DFT results

Task: estimate the HSE06 result for a V$_{Ga}$-Hf$_{Ga}$ pair in β-Ga$_{2}$O$_{3}$ (charge 0, spin 1, on the Ga site with 4 O at a mean 1.84 Å and the Ga site with 4 O at a mean 1.84 Å, about C2h symmetry, nucleus: Ga with 4 O at 1.83 to 1.88 Å, 3.28 Å from the atom with the most spin, mean of 4 alike) (remark: the isotropic part lacks core polarization).
Answer: A$_{iso}$(⁶⁹Ga) -1.42 MHz and ⁶⁹Ga anisotropic hyperfine parameter b (A∥ = a + 2b) 0.20 MHz

Q: What does r²SCAN on HSE06 geometries give for a F$_{N}$-As$_{N}$ pair in α-GaN (charge +1, spin 1/2, about C1 symmetry, nucleus: Ga with 4 N at 1.94 to 1.96 Å, 3.15 Å from the atom with the most spin) (remark: this charge is never the stable one; the isotropic part lacks core polarization; in a test radical the isotropic part was over 25% off the all-electron value)?
A: The A$_{iso}$(⁶⁹Ga) is 49.8 MHz and the ⁶⁹Ga anisotropic hyperfine parameter b (A∥ = a + 2b) is 3.29 MHz.